{"formula": "MgAl2CSi", "sg": "P3m1", "case": "under 3 GPa", "xc": "rSCAN", "electronic density of states near the Fermi level (within about 0.2 eV) [states/eV per atom]": 0.132}
{"formula": "IrCu2", "sg": "P-3m1", "xc": "SCAN", "electronic density of states near the Fermi level (within about 0.2 eV) [states/eV per atom]": 0.659, "average electron speed at the Fermi level [10⁵ m/s]": 4.405}